We ran r²SCAN+rVV10 on Th<sub>2</sub>FeNiSb<sub>2</sub> (space group I-42d, No. 122) and found that its volume is 22.9 Å³ per atom.